r²SCAN gives PuSi2 (I41/amd) a plasma frequency of 2.00 eV, a rms Fermi velocity of 2.62 ×10⁵ m/s, a resistivity times mean free path of 35.4 ×10⁻¹⁶ Ω m², a lowest plasma frequency of 1.55 eV, a highest plasma frequency of 2.67 eV and a resistivity times mean free path along best axis of 20.9 ×10⁻¹⁶ Ω m². r²SCAN predicts that Nb14WAl (No. 123) has a states at the Fermi level per eV per atom of its element (Nb 4d) of 1.01, a states at the Fermi level per eV per atom of its element (W 5d) of 0.70 and a states at the Fermi level per eV per atom of its element (Al 3p) of 0.32. r²SCAN predicts that Ni2IrZn8 (No. 65) has a resistivity times mean free path along worst axis of 12.0 ×10⁻¹⁶ Ω m². r²SCAN+rVV10 gives Ba4SnTeBr2 (P2/m) a sunlight absorbed by an opaque piece of 76 %, a daylight through a 10 nm film of 65 %, a width of hyperbolic range of 0.00 eV and a mean interband ε2 from 800 to 2500 nm of 5.1. r²SCAN predicts that Ag4CdGe2S7 (No. 9) has a bulk modulus of 53 GPa. r²SCAN predicts that HfRh6Zn5 (Cmmm) has a states at Fermi level with spin-orbit coupling of 0.36 per eV per atom and a cohesive energy with spin-orbit coupling of 4.36 eV/atom. As measured, MgTe (hexagonal, P63mc) has a density of 3.86 g/cm³. As measured, MgTe (phase not stated) has a cohesive energy of 2.86 eV per atom (heats of formation). As measured, MgTe (wurtzite, P63mc) has a formation enthalpy of -209.3 kJ/mol (298 K). r²SCAN+rVV10 predicts that MgTe (Pmmn) has an energy above hull of 75 meV/atom, a cohesive energy of 3.11 eV/atom, a density of 3.60 g/cm³ and a formation energy with spin-orbit coupling of -0.945 eV/atom. r²SCAN+rVV10 predicts that Cs2NaEuBr6 (No. 225) has a net magnetic moment of 0.00 μB/atom. r²SCAN+rVV10 gives C8H11N5 (No. 2) an energy above hull of 334 meV/atom, a cohesive energy of 4.54 eV/atom and a density of 1.36 g/cm³. r²SCAN predicts that FeCo2Ir9 (No. 123) has a field gradient Vzz (Fe) of -0.71 ×10²¹ V/m², a field gradient's asymmetry (Fe) of 0.00, a field gradient Vzz (Co) of -1.83 ×10²¹ V/m², a field gradient's asymmetry (Co) of 0.00, a quadrupole coupling size (Co) of 18.5 MHz and a highest NQR line (Co) of 3.97 MHz. r²SCAN + spin-orbit coupling gives Ga2HfBr4Cl2 (C2/m) a valence spin splitting of 0.00 meV, a valence spin splitting coefficient α of 0.00 eV Å, a conduction spin splitting of 0.00 meV and a conduction spin splitting coefficient α of 0.00 eV Å. r²SCAN+rVV10 predicts that CsCd2Zn2As3 (No. 99) has a computed least direct gap of 0.16 eV.